Formula; Case; Functional; Remark; Infrared intensity (per cell, summed over both in-plane directions) [km/mol]
(101)-oriented alpha-cristobalite SiO2 with 4.9 Q3 Si-OH surface sites per nm²; "band of the rock of CH3 bonded to Si (mixed with the antisymmetric Si-C stretch of CH3 bonded to Si; the 2nd highest in wavenumber of 3 such; 2 modes per cell) at the reacting site before the step O-SiMe3* + HfCl4 → O-HfCl3* + SiMe3Cl (earlier: SiMe3(NMe2) binds at O-H and loses NMe2 as HNMe2), A_cell = 1.6 nm²"; DFT-PBEsol; "not checked against measurements; rough, from few k-points"; 86